Computed values

Calculations on AlB2-type yttrium diboride with GGA-PBEsol yield a resistivity from phonons at 300 K (in the basal plane) of 12.15 μΩ cm, a resistivity from phonons at 300 K (along c) of 14.87 μΩ cm, an electron-phonon coupling constant λ of 0.381 and an electrons' mean free path at 300 K of 10.04 nm. Experimentally, it has a resistivity of 39 μΩ cm (AlB2 type, single crystal, in the basal plane) and a resistivity of 39 μΩ cm (298 K).

Calculations on hexagonal NiSe (P63/mmc) with GGA-PBEsol (remark: doubtful: the k-mesh, or the interpolation on it, may be too coarse) yield a resistivity from phonons at 300 K (in the basal plane) of 30.56 μΩ cm, a resistivity from phonons at 300 K (along c) of 18.82 μΩ cm, an electron-phonon coupling constant λ of 0.689 and an electrons' mean free path at 300 K of 4.156 nm.